Computed values

| crystal | space group | system | expt. | functional | remark | total magnetic moment per atom [μ_B/atom] |
|---|---|---|---|---|---|---|
| rutile vanadium dioxide | - | in the unit cell of TiO<sub>2</sub> | - | PBEsol | - | 0.33 |
| Cu3Au-type Ni<sub>3</sub>Pt | - | - | saturation moment per atom 0.38 μB (Cu3Au type (L1_2), ordered, annealed, ordered; extrapolated to 0 K) | PBE | - | 0.65 |
| Ti2MnFe | P4/mmm | - | - | LDA | - | 0.07 |
| spinel nickel indium sulfide | - | - | - | r2SCAN | - | 0.29 |
| SbFeO<sub>3</sub> | R3m | +1.5% strain applied along the [1-100] axis | - | LDA | - | 0.49 |
| cubic perovskite lanthanum chromite | - | - | - | PBEsol | not the ground state | 0.60 |
| MoFe2Al | Fm-3m | - | - | HSE06 | not the ground state; doubtful | 0.24 |
| CrGd₂O₈Si | I-4 | lattice parameters set to Gd₂SiMoO₈ values | - | PBEsol | - | 1.17 |
| Mn<sub>2</sub>Ta<sub>2</sub>O<sub>7</sub> | Fd-3m | - | - | PBEsol+U | not the ground state | 0.91 |
| La<sub>2</sub>MnAlO<sub>6</sub> | P4/mmm | - | - | PBEsol | - | 0.33 |
| GdRu4Ga8 | I4/mmm | -1.5% biaxial strain in the (001) plane | - | PBEsol | - | 0.53 |
| CoCuNi | P3m1 | on the lattice of CoPdNi | - | PW91 | - | 0.76 |
| CdFe<sub>2</sub>O<sub>4</sub> (cadmium ferrite) | I4<sub>1</sub>/amd | - | - | PBE | - | 0.00 |
| Rb<sub>2</sub>MnTe<sub>2</sub> | Ibam | -2.25% equibiaxial strain in (001) | - | mBJ | - | 1.00 |
| Sr<sub>3</sub>CoIrO<sub>6</sub> | R-3c | - | - | PBEsol | - | 0.36 |
| Mn3Ga | Pm | - | Mn3Ga (D022, I4/mmm): saturation moment per atom 0.26 μB | PBE | - | 0.00 |